Computed values

## Mg2V2O7 (space group C2/m), biaxial ε∥ = -1.5%, (100) plane
DFT-PBEsol results
ΔE vs. the undeformed cell: 2.700 meV atom⁻¹
average in-plane stress (σxx + σyy)/2 (tensile > 0): -2.401 GPa

## ZnIn2SnN4 (space group I-4), +6.75% shear, axes [100] and [001]
N12 results
ΔE vs. the undeformed cell: 19.01 meV atom⁻¹
τ: 6.287 GPa

## 10H-SiC (space group P3m1), -0.5% biaxial strain in the (10-10) plane
DFT-PBEsol results
ΔE vs. the undeformed cell: 0.892 meV atom⁻¹
average in-plane stress (σxx + σyy)/2 (tensile > 0): -2.786 GPa

## L12-ordered Au3Cu, (110)-plane biaxial strain: +2%, cell clamped out of plane
mBEEF results
ΔE vs. the undeformed cell: 9.765 meV atom⁻¹
average in-plane stress (σxx + σyy)/2 (tensile > 0): 6.430 GPa

## ZrTiSe4 (space group P2/m), +1.5% biaxial strain in the (100) plane
rVV10 results
ΔE vs. the undeformed cell: 3.807 meV atom⁻¹
average in-plane stress (σxx + σyy)/2 (tensile > 0): 1.699 GPa

## Zn4SSeTe2 (space group Cm), under uniaxial strain of +1.5% in the [010] direction
DFT (LDA) results
ΔE vs. the undeformed cell: 1.282 meV atom⁻¹
uniaxial normal stress (compression negative): 1.149 GPa

## K3NaMoWO8 (space group P3m1), under uniaxial strain of +1% in the [11-20] direction
DFT-PBEsol results
remark: doubtful: the cells may differ in a second way, such as a distortion that only some of them made, so their differences needn't come from the stated change
ΔE vs. the undeformed cell: -0.066 meV atom⁻¹
uniaxial normal stress (compression negative): 0.082 GPa

## InN (space group F-43m), under uniaxial strain of +1.2% in the [111] direction
r2SCAN+D4 results
ΔE vs. the undeformed cell: 1.432 meV atom⁻¹
uniaxial normal stress (compression negative): 2.559 GPa

## InGaS2Se (space group Cmc21), under uniaxial strain of -0.75% in the [010] direction
DFT (LDA) results
ΔE vs. the undeformed cell: 0.143 meV atom⁻¹
uniaxial normal stress (compression negative): -0.283 GPa

## Pb5SeTe4 (space group C2/m), (010)-plane biaxial strain: +3%, cell clamped out of plane
DFT-r2SCAN results
ΔE vs. the undeformed cell: 18.00 meV atom⁻¹
average in-plane stress (σxx + σyy)/2 (tensile > 0): 2.654 GPa

## AcLaTl2Se2S2 (space group P2/m), +0.75% shear, axes [010] and [100]
r2SCAN-L results
ΔE vs. the undeformed cell: 0.104 meV atom⁻¹
τ: 0.184 GPa

## Ga2AsSb (space group P3m1), +2.4% uniaxial strain along [11-20]
DFT (LDA) results
ΔE vs. the undeformed cell: 4.061 meV atom⁻¹
uniaxial normal stress (compression negative): 2.206 GPa

## GaInAsSb (space group P3m1), biaxial ε∥ = +1.5%, (11-20) plane
BEEF-vdW results
ΔE vs. the undeformed cell: 3.681 meV atom⁻¹
average in-plane stress (σxx + σyy)/2 (tensile > 0): 1.321 GPa

## Zn4S3Te (space group R3m), under uniaxial strain of -1.5% in the [0001] direction
Stillinger-Weber (force field) results
ΔE vs. the undeformed cell: 1.579 meV atom⁻¹
uniaxial normal stress (compression negative): -1.540 GPa

## Al2PSb (space group P-4m2), (110)-plane biaxial strain: +2%, cell clamped out of plane
MACE-MPA-0 (machine-learned potential) results
ΔE vs. the undeformed cell: 9.238 meV atom⁻¹
average in-plane stress (σxx + σyy)/2 (tensile > 0): 2.836 GPa

## Sn2PtSe6 (space group P-31m), biaxial ε∥ = +1.5%, (0001) plane
DFT (LDA) results
ΔE vs. the undeformed cell: 3.895 meV atom⁻¹
average in-plane stress (σxx + σyy)/2 (tensile > 0): 1.756 GPa

## MgHg3S2Te2 (space group R3m), biaxial ε∥ = -1%, (0001) plane
MACE-MPA-0 (machine-learned potential) results
ΔE vs. the undeformed cell: 1.575 meV atom⁻¹
average in-plane stress (σxx + σyy)/2 (tensile > 0): -0.804 GPa

## ScBiSb2Se2Te4 (space group Pm), biaxial ε∥ = +0.5%, (010) plane
PET-MAD-S 1.6+D3(BJ) (machine-learned potential) results
ΔE vs. the undeformed cell: 0.268 meV atom⁻¹
average in-plane stress (σxx + σyy)/2 (tensile > 0): 0.260 GPa

## In2Ga2Se3Te (space group Cm), biaxial ε∥ = +2%, (100) plane
SevenNet-0+D3(BJ) (machine-learned potential) results
ΔE vs. the undeformed cell: 5.332 meV atom⁻¹
average in-plane stress (σxx + σyy)/2 (tensile > 0): 1.431 GPa

## SnSiO4 (space group I-4), biaxial ε∥ = +4.5%, (001) plane
MACE-MPA-0 (machine-learned potential) results
ΔE vs. the undeformed cell: 7.803 meV atom⁻¹
average in-plane stress (σxx + σyy)/2 (tensile > 0): 1.591 GPa

## CsCuSe (space group Cmcm), -1.2% uniaxial strain along [100]
MACE-MPA-0+D3(BJ) (machine-learned potential) results
ΔE vs. the undeformed cell: 0.249 meV atom⁻¹
uniaxial normal stress (compression negative): -0.192 GPa

## MgCdPbZnSe4 (space group I-4), under uniaxial strain of +1% in the [110] direction
DFT-r2SCAN results
ΔE vs. the undeformed cell: 0.095 meV atom⁻¹
uniaxial normal stress (compression negative): 0.105 GPa

## W2Mo2S7Se (space group P3m1), biaxial ε∥ = +0.75%, (0001) plane
GFN1-xTB (tight binding) results
remark: doubtful: it relaxed to a cell whose proportions differ from the given one's by over 8%
ΔE vs. the undeformed cell: 1.282 meV atom⁻¹
average in-plane stress (σxx + σyy)/2 (tensile > 0): 1.536 GPa

## MgLaCu2 (space group Fm-3m), +3.6% biaxial strain in the (111) plane, other dimensions held
optB88-vdW results
remark: doubtful
ΔE vs. the undeformed cell: 16.05 meV atom⁻¹

## GaAl2N3 (space group I4/mmm), biaxial ε∥ = +1.6%, (001) plane
DFT-PBEsol results
ΔE vs. the undeformed cell: 5.786 meV atom⁻¹
average in-plane stress (σxx + σyy)/2 (tensile > 0): 6.540 GPa

## SrZn2O3 (space group Immm), biaxial ε∥ = -4.5%, (001) plane
DFT-r2SCAN results
ΔE vs. the undeformed cell: 34.60 meV atom⁻¹
average in-plane stress (σxx + σyy)/2 (tensile > 0): -10.10 GPa

## Ge (space group P43212), +1.12% shear strain between [110] and [001]
Tersoff (force field) results
ΔE vs. the undeformed cell: 0.195 meV atom⁻¹
τ: 0.256 GPa

## K (space group Im-3m), -1% biaxial strain in the (001) plane
MACE-MPA-0 (machine-learned potential) results
ΔE vs. the undeformed cell: 0.163 meV atom⁻¹
average in-plane stress (σxx + σyy)/2 (tensile > 0): -0.031 GPa

## GaAl4PSb4 (space group R3m), biaxial ε∥ = +2%, (0001) plane
MACE-MPA-0 (machine-learned potential) results
ΔE vs. the undeformed cell: 7.623 meV atom⁻¹
average in-plane stress (σxx + σyy)/2 (tensile > 0): 2.134 GPa

## omega-Nb, under uniaxial strain of -1.5% in the [1-100] direction
EAM (force field) results
ΔE vs. the undeformed cell: 0.970 meV atom⁻¹
uniaxial normal stress (compression negative): -1.122 GPa

## MgCdSe2 (space group P-4m2), (100)-plane biaxial strain: +1.5%, cell clamped out of plane
PET-OMat-S (machine-learned potential) results
ΔE vs. the undeformed cell: 3.902 meV atom⁻¹
average in-plane stress (σxx + σyy)/2 (tensile > 0): 1.427 GPa

## BaMgBiF (space group P4/nmm), biaxial ε∥ = -2%, (001) plane
DFT-r2SCAN results
ΔE vs. the undeformed cell: 4.858 meV atom⁻¹
average in-plane stress (σxx + σyy)/2 (tensile > 0): -1.480 GPa